Calculated properties

Within r²SCAN, a Ga atom (neighbours O at 1.83, 1.86 and 1.87 Å; H at 1.63 Å; nearest metal Ga at 3.09 Å; 1.63 Å from the defect) at interstitial H (charge -1; as H on metal; nearest metals Ga at 1.6 Å, Ga at 1.8 Å, Ga at 3.3 Å, Ga at 3.3 Å and Ga at 3.4 Å) in amorphous Ga2O3 (remark: such values missed their lab check; a learned potential made the glass; usually not the lowest form at this charge) is found to have a quadrupole coupling C_Q of ⁷¹Ga of 14.5 MHz and a field-gradient asymmetry η of 0.42. Within HSE06 on r²SCAN geometries, a Ga atom (neighbours O at 1.80, 1.81 and 1.93 Å; H at 1.65 Å; nearest metal Ga at 3.01 Å; 1.65 Å from the defect) at an O vacancy holding one H (charge +1; as H on metal; the missing O was bonded to 1 In, 2 Ga and 1 Zn; nearest metals Ga at 1.8 Å, Zn at 2.2 Å, In at 2.4 Å, Ga at 3.1 Å and Zn at 3.5 Å) in amorphous In-Ga-Zn oxide (In:Ga:Zn = 2:3:1) (remark: such values missed their lab check; a learned potential made the glass; includes a lasting rearrangement of the glass) is found to have a quadrupole coupling C_Q of ⁷¹Ga of -31.2 MHz and a field-gradient asymmetry η of 0.35.